Calculated properties

## Ca₂OsO₆ [P3̄], in the Sr₂OsO₆ lattice
r2SCAN+D3(BJ) results
static dielectric constant κ: 39

## sphalerite ZnSe, at a pressure of 0.5 GPa
DFT (PBEsol) results
remark: doubtful
static dielectric constant κ: 10
lab value: ZnSe (cubic, F-43m) at ambient pressure: static permittivity 9.1 (300 K)

## LaLuV₂O₈ [I4̄m2]
r2SCAN meta-GGA results
static dielectric constant κ: 13

## YAuS₂ [C2/m]
DFT (PBEsol) results
static dielectric constant κ: 11

## Sr₂OPo [P4/nmm]
GAM results
static dielectric constant κ: 15

## Ba₂La₂O₂S₃ [C2/m]
r2SCAN meta-GGA results
static dielectric constant κ: 15

## InB₄N₃P₂ [Imm2]
DFT (PBEsol) results
remark: doubtful
static dielectric constant κ: 14

## LuSc₃S₄F₄ [I4mm], biaxially strained by +2.25% in the (110) plane
r2SCAN meta-GGA results
remark: doubtful
static dielectric constant κ: 25